First-principles data

* MnFePt2Ni8 in C2/m: rev-vdW-DF2 (remark: doubtful: it includes the strain energy of another functional's geometry) excess enthalpy over a mechanical mixture of Cmmm MnPtNi$_{4}$ and Cmmm FePtNi$_{4}$ -0.644 meV/atom
* Ta6WC7 in C2/m, (001) surface, 13.9 Å film: HLE17 N(E) within ~0.2 eV of E$_{F}$ 0.343 states/eV per atom
* ZrPt$_{6}$Ag in P4/mmm, no. 123, substitutional Zn impurity at the Pt site (next to 4 Ag and 8 Pt), 4.17% Zn doping: BEEF-vdW N(E) within ~0.4 eV of E$_{F}$ 0.745 states/eV per atom
* Ti$_{3}$Pt$_{2}$NiSi$_{3}$(11-20) in P3m1, no. 156, thickness t = 8.1 Å: r²SCAN ionization potential (IP) 4.22 eV
* KTiPSe$_{5}$(1 1 0) in C2/m, no. 12, thickness t = 13.5 Å: r²SCAN γ$_{surf}$ 0.32 J m-2
* CsSnBi(10-10) in P6$_{3}$mc, no. 186, thickness t = 11.9 Å: r²SCAN average nearest-neighbor distance 3.286 angstrom, film thickness t from the outermost nuclear positions 11.35 angstrom, minimum distance between any two atoms 2.922 angstrom
* MgMn$_{2}$Rh$_{3}$(1 1 0) in P4/mmm, no. 123, thickness t = 8.5 Å: GGA-PBEsol γ$_{surf}$ 2.06 J m-2
* Sc$_{2}$W$_{2}$C$_{3}$(0 0 1) in C2/m, no. 12, thickness t = 15.5 Å: LDA N(E) within ~0.2 eV of E$_{F}$ 0.534 states/eV per atom